Computed values

r2SCAN+rVV10 gives a CuInP2S6-type monolayer of AgBiP2Se6 (uniform polarization reversal at fixed lattice) (remark: not checked against measurements) a switching barrier of 1.11 meV per 10-atom cell.

ωB97M-V with measured sublimation enthalpies gives the reaction Pt(CH3)2(cod)(g) + 10 H2O(g) → Pt(s) + 10 CO(g) + 19 H2(g) (cod: 1,5-cyclooctadiene) (remark: this method missed its lab check) a reaction enthalpy at 298 K of 12.41 eV.

rev-vdW-DF2 gives the band of the Si-Cl stretch of Cl bonded to Si (one mode per cell) at the reacting site after the step SiHCl3(g) → SiHCl2* + Cl* (at two neighbouring top atoms (bare Si and bare Si)) on Si(111) covered with hydrogen except at the reacting site (1.2 nm² cell) (remark: not checked against measurements; the product may have lower forms) an infrared intensity (per cell, field normal to the surface) of 6.9 km/mol.

r2SCAN ΔSCF on r2SCAN+rVV10 geometries gives a C atom (in C8H8O2Ru; bonded to H, 2 C and Ru; one of 4 alike) of reacted tricarbonyl(1,3-cyclohexadiene)ruthenium (split into C8H8O2Ru (on Ru) and CO (on Ru)) on pristine ruthenium (0001) substrate (coverage 0.99 per nm²) (remark: not checked against measurements; other products may be lower) an initial-state part of the C 1s shift (relative to C bonded to H, 2 C and Ru in gaseous Ru(chd)(CO)3, a mean over 4 such atoms, after adding the adsorbate-free surface's work function) of 0.62 eV.

PBEsol on r2SCAN+rVV10 geometries gives the Mo/o-ZrO<sub>2</sub>/Mo stack in short circuit ((001)-oriented Pca2_1 film, (110)-oriented metal) (8 cation planes thick, bcc Mo strained to fit the film, abrupt single-domain model, polarization counted from cubic fluorite, with 1/2 F added for each outermost cation at its top interface, polarized toward the top interface) (remark: not checked against measurements) an out-of-plane electric field in the film (negative if it opposes the polarization) of 0.8 MV/cm.

ωB97M-V//r2SCAN+rVV10 predicts that the reaction O-H* + V(NMe2)4 → O-V(NMe2)3* + HNMe2 (first ligand exchange) on hydroxylated m-HfO<sub>2</sub>(-111), OH_t = 2.3 nm⁻² and OH_br = 2.3 nm⁻² (t = terminal, br = bridging) (1.31 nm² cell) (remark: r2SCAN+rVV10 missed its lab check on barriers; a lower path may exist; the path ends above the lowest product, and the step's own rise may be far lower) has an overall barrier (largest rise from any state to a later one, desorption included) of 0.67 eV.

r2SCAN with a full core hole predicts that an O atom (neighbours Ga at 1.87 Å (which has 4 O), In at 2.09 Å (5 O), In at 2.21 Å (7 O), Zn at 2.44 Å (5 O)) in amorphous indium gallium zinc oxide with an atomic ratio of In:Ga:Zn = 1:1:2 (defect-free, quenched sample 5, 1 eV broadening, energy scale calibrated to ZnO's measured peak) (remark: such values missed their lab check; a learned potential made the glass) has an onset of the O K-edge absorption (where the cross-section reaches 0.25 Mb) of 531.41 eV, a centroid of the O K-edge absorption (over 528 to 548 eV) of 538.51 eV, a peak energy of the O K-edge absorption (1st of 2 peaks) of 532.9 eV and a peak energy of the O K-edge absorption (2nd of 2 peaks) of 538.3 eV.

GGA-PBEsol gives Al GB diffusion, Σ13 (431)[-111] symmetric tilt boundary in bcc Mo (remark: the same calculation in r2SCAN missed its lab check) an energy of the substitutional Al above the most stable state of Al there of 0.00 eV, an energy of the pair of substitutional Al and a vacancy on Mo sites above the most stable state of Al there of 1.63 eV and an energy of the Al interstitial or interstitialcy above the most stable state of Al there of 1.66 eV.

optB88-vdW//rev-vdW-DF2 predicts that IrCl(CO)<sub>3</sub> on Cl-precovered Ir(111) (6.8 Cl/nm²) (1.03 nm² cell) (remark: the same calculation in rev-vdW-DF2 missed its lab check on clean surfaces; it may split as it lands) has a change in adsorption energy from the clean surface (positive if weaker) of 1.52 eV.

harmonic transition-state theory on r2SCAN+rVV10//rev-vdW-DF2 gives NH* dissociation into H* and N* on the Si-terminated HfSi (210) slab, axes labelled so that b < c < a (remark: the same calculation in rev-vdW-DF2 missed its lab check on barriers) a log10 of the forward rate constant in s⁻¹ (200 °C) of -4.3, a log10 of the forward rate constant in s⁻¹ (300 °C) of -1.2, a log10 of the forward rate constant in s⁻¹ (400 °C) of 0.9 and a log10 of the backward rate constant in s⁻¹ (300 °C, per site at unit coverages) of 1.5.

GGA-PBEsol predicts that a BaTiO<sub>3</sub>–CaTiO<sub>3</sub> perovskite superlattice with (111) orientation (2 and 2 cation planes in turn, stress-free, space group R3, pseudocubic axes a ≤ b ≤ c) (remark: the same calculation in r2SCAN+rVV10 missed its lab check; the cell is polar, so this may be a frozen ferroelectric's response) has a soft-mode frequency along a of 164 cm-1, a soft-mode frequency along b of 164 cm-1, a soft-mode frequency along c of 164 cm-1, a soft-mode share of the ionic permittivity along a of 0.12, a soft-mode share of the ionic permittivity along b of 0.12 and a soft-mode share of the ionic permittivity along c of 0.12.

r2SCAN+rVV10 predicts that a Cl atom (in ClH2Si; bonded to Si) of reacted SiH2Cl2 (split into ClFH2Si (with F from the slab, with no bond to the surface) and Cl (on Zn)) on wurtzite ZnO(10-10) fluorinated to 11.9 F/nm² (coverage 0.75 per nm²) (remark: the surface is metastable, as it has a lower form; other products may be lower) has a bond length Cl-Si of 2.02 Å and a height above the adsorbate-free surface's top heavy atom of 2.5 Å.

LAK on r2SCAN geometries predicts that an O atom (bonded to 2 In and 1 Ga; to 4 In without the defect; 3.55 Å from the defect) at interstitial H (charge -1; as a hydroxyl; nearest metals In at 2.4 Å, In at 2.5 Å, In at 2.5 Å, In at 2.6 Å and Ga at 3.0 Å) in amorphous indium-gallium oxide (2:1 In:Ga) (remark: such values missed their lab check; a learned potential made the glass; metals trap two of the electrons, and in HSE06 such forms are almost never as stable as charge +1; includes a lasting rearrangement of the glass) has a quadrupole coupling C_Q of ¹⁷O of 4.10 MHz.

HSE gives the nitrogen-nitrogen pair (N<sub>O</sub>–N<sub>O</sub>) in MgO (magnesium oxide) (charge +3, spin 1/2, about C2v symmetry, nucleus: Mg with 4 O at 1.89 to 2.11 Å and 2 N at 1.98 to 2.54 Å, 2.54 Å from the atom with the most spin, mean of 2 alike) (remark: the isotropic part lacks core polarization) an isotropic ²⁵Mg hyperfine coupling a of -12.7 MHz and an axial ²⁵Mg hyperfine coupling b (A∥ = a + 2b) of -1.61 MHz.

ωB97M-V/SMD//B3LYP-D4 with no outer waters gives the aqueous conversion of [Cd(C10H12N2O8)(H2O)]²⁻ (distorted pentagonal bipyramidal, singlet, ligand bound by 2 amine N and 4 carboxyl O) to [Cd(C10H12N2O8)]²⁻ (octahedral, singlet, ligand bound by 2 amine N and 4 carboxyl O) (balanced by liquid water; ligand, in any protonation state: ethylenediaminetetraacetate) (remark: not checked against measurements) a standard Gibbs energy change at 25 °C of 2.9 kJ/mol.

RPBE on r2SCAN geometries gives Re on Ta's site in amorphous Ir45Ta55 (mean over sites) (remark: not checked against measurements; a learned potential made the glass; only 2 sites gave a value; sites were chosen for an easy hop of the host's atom) a binding energy to a neighbouring Ta vacancy (positive if they attract) of -0.81 eV and a barrier to hop into a neighbouring Ta vacancy of 0.98 eV.

rev-vdW-DF2 gives the band of the Al-O stretch of OH bonded to Al and Hf (one mode per cell) at the reacting site after the step O-H* + HfCl4 → O-HfCl3* + HCl on amorphous Al2O3 with 7.2 OH per nm² (1.1 nm² cell) (remark: one small patch, and a learned potential made the glass; other bonds also changed, which the equation doesn't show; the product may have lower forms) a mean length of the stretching bonds of 1.829 Å.

r2SCAN+rVV10 gives the reaction Nb-O + CH3OH → Nb-OCH3 + H-O of one molecule with one Nb-O bond in amorphous Nb2O5 (at one 2.05 Å bond picked for a low transition state, with the attacked Nb bonded to 6 O, and the leaving O to 2 Nb at an angle of 135° to the bond, with the molecule beside it, before it reacts) (remark: a learned potential made the glass) a Bader charge of the attacked Nb of 2.88 e, a Bader charge of the leaving O of -1.08 e, a Bader charge of the molecule's O of -1.22 e and a Bader charge of the transferred H of 0.68 e.

DD-RSH-CAM gives interstitial Pd in Mg3CdTe4 [P-43m] (an ordered alloy) (remark: a lower state may be missing; spin-orbit coupling matters here, and is left out; less sure for a partly filled d or f shell; this method missed its lab check) a transition level above valence band (+1/0) of 0.83 eV and a transition level below conduction band (+1/0) of 2.52 eV.

r²SCAN gives the phosphorus-hydrogen pair (P<sub>N</sub>–H<sub>i</sub>) in GaN (gallium nitride) (net spin 1 μB at charge 0 and 0 μB at charge -1, in a metastable form at charge -1) (remark: one charge is never the lowest (negative U); such values missed their lab check) an emission width at 0 K (hole capture at charge -1) of 0.41 eV.

rev-vdW-DF2 predicts that solid Ni(thd)2(tmeda) (molecular crystal, space group P21/c, 4 formula units per primitive cell) has a density of 1.159 g/cm³ and a lattice constant along the unique axis of 18.767 Å.

r²SCAN gives a tantalum atom occupying a molybdenum lattice site (Ta<sub>Mo</sub>) in Mo<sub>3</sub>Si (trimolybdenum silicide) [No. 223] a Bader charge of Ta of 0.80 e, a magnetic moment of Ta of 0 μB, a relaxation volume of 2.3 Å³, a shortest Ta-Mo distance of 2.47 Å and a shortest Ta-Si distance of 2.74 Å.

r²SCAN gives an O atom (bonded to 2 In and 1 Ga at 1.83 to 2.19 Å) in amorphous indium gallium zinc oxide with an atomic ratio of In:Ga:Zn = 10:1:1 (defect-free, quenched sample 7) (remark: such values missed their lab check; a learned potential made the glass) a quadrupole coupling C_Q of ¹⁷O of 5.13 MHz and a field-gradient asymmetry η of 0.69.

rev-vdW-DF2//r2SCAN+rVV10 predicts that the reaction AlMe3 → AlMe2* + Me* (dissociative adsorption) on monolayer MoS2, with one top S in 16 missing (1.40 nm² cell) (remark: not checked against measurements) has an adsorption energy before reaction (negative if bound) of -0.61 eV and a reaction energy (from the separated reactants to the product, at the best site found) of 0.44 eV.